r²SCAN+U predicts that TcOsMnLiO6 (C2, #5) has a density of 7.14 g/cm^3 and an energy relative to competing phases of 62 meV atom⁻¹. r2SCAN meta-GGA predicts that Cu2Rh2Mn4N (I4/mmm, #139) has a density of 8.40 g/cm^3, an energy relative to competing phases of 46 meV atom⁻¹, a cohesive energy per atom of 4.37 eV/atom and a density of states at the Fermi energy of 0.42 per eV per atom. r2SCAN meta-GGA gives WTa4 (I4/m, #87) a density of 17.15 g/cm^3, an energy relative to competing phases of 1 meV atom⁻¹, a cohesive energy per atom of 8.01 eV/atom and a density of states at the Fermi energy of 1.01 per eV per atom. r2SCAN meta-GGA gives Sc2SnGe (C2/m) a density of 5.54 g/cm^3, an energy relative to competing phases of 37 meV atom⁻¹, a cohesive energy per atom of 4.56 eV/atom and a density of states at the Fermi energy of 0.39 per eV per atom. r²SCAN+rVV10 gives InBi2Te3 (P3m1, #156) a density of 7.32 g/cm^3, an energy relative to competing phases of 18 meV atom⁻¹, a cohesive energy per atom of 2.82 eV/atom and a density of states at the Fermi energy of 0.20 per eV per atom. r²SCAN+rVV10 gives Bi2NbSb (P1, #1) a density of 9.09 g/cm^3, an energy relative to competing phases of 97 meV atom⁻¹, a cohesive energy per atom of 3.75 eV/atom and a density of states at the Fermi energy of 0.31 per eV per atom. r2SCAN meta-GGA gives Zr4C3 (R-3m, #166) a density of 6.36 g/cm^3, an energy relative to competing phases of 36 meV atom⁻¹, a cohesive energy per atom of 7.41 eV/atom and a density of states at the Fermi energy of 0.46 per eV per atom. r2SCAN meta-GGA predicts that Ni2WV (Cmmm, #65) has a density of 11.80 g/cm^3, an energy relative to competing phases of 138 meV atom⁻¹, a cohesive energy per atom of 5.53 eV/atom and a density of states at the Fermi energy of 0.70 per eV per atom. r²SCAN+D4 predicts that As2PoTe2 (R-3m) has a density of 6.98 g/cm^3 and an energy relative to competing phases of 70 meV atom⁻¹. r2SCAN meta-GGA predicts that Sr2AlSbO5 (P21) has a density of 4.90 g/cm^3, an energy relative to competing phases of 63 meV atom⁻¹ and a cohesive energy per atom of 5.38 eV/atom. r2SCAN meta-GGA predicts that InScSr3Sb4 (Cm, #8) has a density of 4.81 g/cm^3, an energy relative to competing phases of 47 meV atom⁻¹ and a cohesive energy per atom of 3.48 eV/atom. DFT (PBEsol) predicts that La2BiCoTiN3 (P4/nmm) has a density of 8.03 g/cm^3, an energy relative to competing phases of -8 meV atom⁻¹ and a density of states at the Fermi energy of 0.31 per eV per atom. r2SCAN meta-GGA predicts that MnBaSbSe4 (Pccm, #49) has a density of 4.57 g/cm^3, an energy relative to competing phases of 37 meV atom⁻¹ and a cohesive energy per atom of 3.62 eV/atom. r2SCAN meta-GGA gives NiBe3O5 (Cmc21, #36) a density of 4.08 g/cm^3, an energy relative to competing phases of 168 meV atom⁻¹, a cohesive energy per atom of 5.48 eV/atom and a density of states at the Fermi energy of 0.12 per eV per atom. r²SCAN+U predicts that Mn3WO6 (Ia-3) has a density of 6.22 g/cm^3 and an energy relative to competing phases of 32 meV atom⁻¹. r2SCAN meta-GGA predicts that Ga2Fe2Ge3 (Amm2, #38) has a density of 6.27 g/cm^3, an energy relative to competing phases of 80 meV atom⁻¹, a cohesive energy per atom of 3.79 eV/atom and a density of states at the Fermi energy of 0.32 per eV per atom.